When Si-O bond breaking by OH⁻(aq) in SiO2 modeled as a Si(OH)3-OSi(OSiH3)3 cluster (3 added explicit waters, c(etchant) = 1 mol/L, along the associative path) is calculated with r2SCAN-D4/SMD//B3LYP-D4 (remark: this method missed its lab check; the change with temperature is unreliable), the log₁₀(k_TST/s⁻¹) per bond (80 °C, [etchant] = 1 M) is 5.0.
We ran PBE0-D3(BJ)/SMD//B3LYP-D4 on the aqueous cleavage of the Si-Si bond of Si(OH)-Si across the dimer of a nine-atom cage cut from Si(100) and capped with H (a cluster model of silicon) by F⁻ (3 added explicit waters, c(etchant) = 1 mol/L, along the associative path) (remark: this method missed its lab check; the change with temperature is unreliable) and found that its log₁₀(k_TST/s⁻¹) per bond (80 °C, [etchant] = 1 M) is 4.3.
When the aqueous GeH2F-SiH3 + F⁻ reaction (Ge–Si cleavage, SiGe cluster model) (explicit solvation by 3 extra waters, 1 molar etchant, direct channel, not via an adduct) is calculated with DLPNO-CCSD(T)/CBS//B3LYP-D4 plus ωB97M-V/SMD solvation (remark: this method missed its lab check; the change with temperature is unreliable; ωB97M-V's barriers for Ge and SiGe are far above those from measured etch rates), the log₁₀(k_TST/s⁻¹) per bond (80 °C, [etchant] = 1 M) is -12.0.
We ran r2SCAN-D4/SMD//B3LYP-D4 on the aqueous cleavage of the Hf-N bond of HfF3-NHHf(OH)3 (a cluster model of the oxidised surface of a nitride of Hf) by water (3 further explicit waters, in pure water, hydrolysis) (remark: this method missed its lab check; the change with temperature is unreliable; the metal has fewer neighbors than in many solids, so may react far more easily than its film; the metal may hold too few waters; ωB97M-V's barriers on metals are below measured ones; forms with a further bridge, which can be much lower, were left out) and found that its log₁₀(k_TST/s⁻¹) per bond (pure H₂O, 80 °C) is 4.5 and its log₁₀(k_TST/s⁻¹) per bond (pure H₂O, 160 °C) is 6.3.